- amorphous Nb76Hf24 oxide: r2SCAN+rVV10 (remark: a learned potential made the glass) harmonic vibrational heat capacity per unit mass at 500 K 0.490 J/g·K, harmonic vibrational heat capacity per unit mass at 600 K 0.508 J/g·K
- amorphous Co-Ta-Fe alloy (11 at.% Ta and 10 at.% Fe, balance Co): DFT (r2SCAN) (remark: a learned potential made the glass; some cells are partly ordered; this method failed its lab check) κL(300 K) 0.81 W/m-K
- amorphous Zr-doped SiO2 (23 cation % Zr): DFT (r2SCAN) (remark: a learned potential made the glass) low-frequency dielectric constant 5.910
- amorphous tantalum tellurium oxide (Ta/(Ta+Te) = 0.42): r2SCAN+rVV10 (remark: a learned potential made the glass) Cahill-Watson-Pohl minimum thermal conductivity at T = 300 K 0.63 W/m-K, κ_min (Cahill-Pohl, high-T limit) 0.66 W/m-K, P-wave velocity VP 3.44 km/s, transverse speed of sound 1.94 km/s
- amorphous Ca59Zr20Ti16P5: DFT (r2SCAN) (remark: a learned potential made the glass; the alloy has partly unmixed; not converged) 300 K thermopower 2.1 μV K⁻¹
- amorphous indium magnesium oxide (In0.82Mg0.18O1.41): r2SCAN+rVV10 (remark: a learned potential made the glass; this method failed its lab check; its conductivities tend to be low) thermal conductivity (Allen-Feldman, 100 K) 0.436 W/m-K, thermal conductivity (Allen-Feldman, 150 K) 0.577 W/m-K, thermal conductivity (Allen-Feldman, 200 K) 0.677 W/m-K, thermal conductivity (Allen-Feldman, 250 K) 0.745 W/m-K, thermal conductivity (Allen-Feldman, 400 K) 0.847 W/m-K, thermal conductivity (Allen-Feldman, 500 K) 0.877 W/m-K
- a-SiAlON (32.1 at.% Si, 8.5 at.% Al, 23.7 at.% O and 35.6 at.% N): r2SCAN+rVV10 (remark: a learned potential made the glass; this method failed its lab check; its conductivities tend to be low) thermal conductivity (Allen-Feldman, 600 K) 1.60 W/m-K
- amorphous Ti88Zr12 oxide: r2SCAN+rVV10 (remark: a learned potential made the glass; this method failed its lab check; its conductivities tend to be low) kAF (T = 300 K) 1.19 W/m-K, heat diffusivity at 300 K 0.454 mm²/s